Computed values

Calculations on Nb_Ga-substituted α-Ga2O3 (R-3c) at an Nb fraction of 1.56% on the Ga site, 6.5×10²⁰ cm⁻³ (periodic array of neutral dopants, at the undoped r2SCAN lattice, no spin-orbit coupling) with r²SCAN (remark: not checked against measurements; dopant states pin the Fermi level, so the carrier count is an estimate) yield a share of the conduction band edge on Nb of 0.2 % and a spin splitting of the conduction band edge (minority minus majority) of 0.009 eV.